DFT results

According to HSE06, the V_P× defect in CaNi₄AsP₂ (space group P4/mmm) (supercell of 32 atoms) has a density of states within about 0.4 eV of the Fermi level of 0.372 states/eV per atom. At the HSE12s level, a (110)-oriented surface of Sr₅MgIn₄ (space group P4/mmm) (8.6 Å thick) shows a calculated band gap of 0.00 eV. According to r2SCAN, RuAl₂ (space group I4/mmm) has a volume of 13.7 Å³ per atom. At the LDA level, the Cl_O defect (site 3 of 4) in Bi₂GeO₅ (space group Cm) (1 of 20 replaced) (remark: doubtful: it includes the strain energy of another functional's geometry) shows a substitution energy of 1.83 eV. According to PBEsol, a (100)-oriented surface of Ba₂GaSnAs (space group P2₁/m) (15.0 Å thick) has a surface energy of 0.30 J/m². According to r2SCAN, EuIrSn₂ (space group Cmcm) has a volume of 23.2 Å³ per atom. At the r2SCAN level, a (112̄0)-oriented surface of In₅NAs₃Sb (space group R3m) (6.3 Å thick) shows a mean distance to the nearest neighbour of 2.502 Å, a distance between the film's outermost nuclei of 5.303 Å and a shortest distance between two atoms of 2.084 Å. According to PBEsol, the S_P defect (site 2 of 3) in GaAlNP (space group Cm) (1 of 9 replaced) has a substitution energy of -0.54 eV. At the SevenNet-0 (machine-learned potential) level, the (11-20) surface of RbRuF6 (space group R-3m) (7.8 Å film) shows a surface energy of 0.09 J/m². According to r2SCAN, silicon-site vanadium in B2 iron monosilicide (1 of 16 replaced) (remark: doubtful: the average over energy may be far from the value at the Fermi level itself, and can even change the other way) has a density of states within about 0.4 eV of the Fermi level of 0.686 states/eV per atom. At the HSE06 level, the V_Se× defect (next to 2 Mg, 3 Na and 1 Zr) in Na₂MgZrSe₄ (space group P2/m) (supercell of 32 atoms) shows a calculated widest gap near the Fermi level of 1.777 eV, a calculated gap between filled and empty levels of 0.383 eV, a net spin moment of the cell of 0.000 μB and a largest spin moment on one atom of 0.007 μB. According to PBEsol, the P_O defect (next to 4 Sn) in a sheet of Sn₃CuO₄ (1 of 16 replaced) has a substitution energy of 5.01 eV.